First-principles data

Calculations on a (0001) film of Mo3Sn (about 9 Å thick, with Ga for the outermost Sn) with DFT-LDA yield a near-Fermi-level density of states (DOS, window half-width ≈ 0.2 eV) of 0.742 states/eV per atom.
Calculations on the (11$\bar{2}$0) facet of dimolybdenum nitride (R$\bar{3}$m) (4.3 Å slab) with GGA-PBEsol yield a near-Fermi-level density of states (DOS, window half-width ≈ 0.2 eV) of 0.850 states/eV per atom.
With r²SCAN, we obtain for the (010) facet of Co1 Mo1 Ti1 (Ima2) (11.7 Å slab) a near-Fermi-level density of states (DOS, window half-width ≈ 0.2 eV) of 1.114 states/eV per atom.
With GGA-PBE, we obtain for a thin film exposing the (110) face of Ga1 Li2 P1 Te1 (roughly 10 angstroms thick, using the ordered phase's crystallographic axes, outermost lithium atoms replaced by sodium) (remark: doubtful) a near-Fermi-level density of states (DOS, window half-width ≈ 0.2 eV) of 0.128 states/eV per atom.
With GGA-PBEsol, we obtain for the (110) surface of CoNiCu2 (Pmmm) (8.1 Å film) a near-Fermi-level density of states (DOS, window half-width ≈ 0.2 eV) of 1.125 states/eV per atom, a DOS spin polarization near E$_F$ of -62.84 % and a largest local spin magnetic moment μ$_{spin}$ of 1.724 μB.
Calculations on Cu1 Mg1 O2 (I4$_1$/amd) with PW91 yield a near-Fermi-level density of states (DOS, window half-width ≈ 0.2 eV) of 0.398 states/eV per atom.
With DFT-LDA, we obtain for an ultrathin sheet of Nb1 Sb1 Te4 (Pmn2$_1$) (2 layers thick) a near-Fermi-level density of states (DOS, window half-width ≈ 0.2 eV) of 0.535 states/eV per atom.
With GGA-PBEsol, we obtain for the (110) surface of TiHfCN (P4/mmm) (6.7 Å film) a near-Fermi-level density of states (DOS, window half-width ≈ 0.2 eV) of 0.274 states/eV per atom.
Calculations on the (001) facet of metallic silver (Fm$\bar{3}$m) (10.1 Å slab) with r²SCAN yield a near-Fermi-level density of states (DOS, window half-width ≈ 0.2 eV) of 0.245 states/eV per atom.
Calculations on the (100) facet of Hg2 K1 (Imma) (10.2 Å slab) with BLYP yield a near-Fermi-level density of states (DOS, window half-width ≈ 0.2 eV) of 0.484 states/eV per atom.
With PW91, we obtain for the (110) facet of CsCl-type AlPd (10.8 Å slab) a near-Fermi-level density of states (DOS, window half-width ≈ 0.2 eV) of 0.341 states/eV per atom.
Calculations on Hf3 Sb1 (P6$_3$/mmc) with GGA-PBE yield a near-Fermi-level density of states (DOS, window half-width ≈ 0.2 eV) of 1.204 states/eV per atom.
With PBE+D3(BJ), we obtain for the (010) facet of Ge1 Pb3 Sn2 (Imm2) (20.9 Å slab) a near-Fermi-level density of states (DOS, window half-width ≈ 0.2 eV) of 0.271 states/eV per atom.
Calculations on the (0001) facet of rhombohedral elemental antimony (R$\bar{3}$m) (7.4 Å slab) with DFT-LDA (remark: doubtful) yield a near-Fermi-level density of states (DOS, window half-width ≈ 0.2 eV) of 0.098 states/eV per atom.
Calculations on the (100) facet of orthorhombic monostrontium ruthenate (11.0 Å slab) with GGA-PBEsol yield a near-Fermi-level density of states (DOS, window half-width ≈ 0.2 eV) of 0.959 states/eV per atom.
Calculations on the (100) facet of ordered W$_{0.5}$Mo$_{0.5}$Si$_2$ (C2/m) (12.2 Å slab) with RPBE yield a near-Fermi-level density of states (DOS, window half-width ≈ 0.2 eV) of 0.455 states/eV per atom.
With GGA-PBE, we obtain for the (110) surface of Fe2NiNO (I4mm) (7.9 Å film) (remark: doubtful) a near-Fermi-level density of states (DOS, window half-width ≈ 0.2 eV) of 0.849 states/eV per atom.
With GGA-PBE, we obtain for the (101) facet of fct iron platinum (10.9 Å slab) a near-Fermi-level density of states (DOS, window half-width ≈ 0.2 eV) of 0.819 states/eV per atom, a DOS spin polarization near E$_F$ of -51.39 % and a largest local spin magnetic moment μ$_{spin}$ of 2.915 μB.
With GGA-PBE, we obtain for CoAuIn2Al2 (R-3m) a near-Fermi-level density of states (DOS, window half-width ≈ 0.2 eV) of 0.521 states/eV per atom.
Calculations on an ultrathin sheet of 1T-platinum(IV) selenide (P$\bar{3}$m1) (4 layers thick) with r²SCAN (remark: doubtful) yield a near-Fermi-level density of states (DOS, window half-width ≈ 0.2 eV) of 0.108 states/eV per atom.
Calculations on the (100) facet of As2 Mn1 Y1 (P4/nmm) (7.7 Å slab) with RPBE yield a near-Fermi-level density of states (DOS, window half-width ≈ 0.2 eV) of 0.542 states/eV per atom, a DOS spin polarization near E$_F$ of 3.42 % and a largest local spin magnetic moment μ$_{spin}$ of 2.947 μB.
Calculations on the (11$\bar{2}$0) facet of Co1 Pt1 Si4 (R$\bar{3}$m) (5.8 Å slab) with GGA-PBE yield a near-Fermi-level density of states (DOS, window half-width ≈ 0.2 eV) of 0.483 states/eV per atom.
Calculations on the (100) surface of TiPtSiGe (Pmn21) (5.4 Å film) with GGA-PBE yield a near-Fermi-level density of states (DOS, window half-width ≈ 0.2 eV) of 0.671 states/eV per atom.
Calculations on the (110) facet of full-Heusler Co$_2$FeAl (8.0 Å slab) with GGA-PBEsol yield a near-Fermi-level density of states (DOS, window half-width ≈ 0.2 eV) of 0.727 states/eV per atom, a DOS spin polarization near E$_F$ of -22.73 % and a largest local spin magnetic moment μ$_{spin}$ of 2.687 μB.
With optB88-vdW, we obtain for the (10-10) surface of δ′-NbN (P63/mmc) (5.2 Å film) a near-Fermi-level density of states (DOS, window half-width ≈ 0.2 eV) of 0.766 states/eV per atom.
Calculations on the (100) surface of D022 TiAl3 (I4/mmm) (5.7 Å film) with GGA-PBE yield a near-Fermi-level density of states (DOS, window half-width ≈ 0.2 eV) of 0.872 states/eV per atom.
Calculations on L12 Pd$_3$Fe with revPBE yield a near-Fermi-level density of states (DOS, window half-width ≈ 0.2 eV) of 0.771 states/eV per atom, an average band velocity magnitude at E$_F$ of 3.211 10⁵ m/s, a DOS spin polarization near E$_F$ of -46.59 % and a largest local spin magnetic moment μ$_{spin}$ of 3.384 μB. When Pd3Fe (Pm-3m) is measured, the ordered moment is 2.73 μB (AuCu3 type, for Fe, literature value, atomic order possibly incomplete).
With BLYP, we obtain for the (110) facet of monoclinic Nb$_6$C$_5$ (9.0 Å slab) a near-Fermi-level density of states (DOS, window half-width ≈ 0.2 eV) of 0.511 states/eV per atom.
With r²SCAN, we obtain for the (100) facet of Ag2 Cu1 Sb1 (Pmn2$_1$) (9.2 Å slab) a near-Fermi-level density of states (DOS, window half-width ≈ 0.2 eV) of 0.148 states/eV per atom.
Calculations on a thin film exposing the (100) face of Re1 Si4 V1 (thickness ≈ 8 Å, indexed as {001} in the underlying tetragonal cell) with vdW-DF-cx yield a near-Fermi-level density of states (DOS, window half-width ≈ 0.2 eV) of 0.657 states/eV per atom.
Calculations on the (10$\bar{1}$0) facet of vanadium aluminium carbide MAX phase (10.0 Å slab) with r²SCAN yield a near-Fermi-level density of states (DOS, window half-width ≈ 0.2 eV) of 0.702 states/eV per atom.
With GGA-PBEsol, we obtain for the (010) surface of PtNiGe2 (Pmc21) (11.9 Å film) a near-Fermi-level density of states (DOS, window half-width ≈ 0.2 eV) of 0.510 states/eV per atom.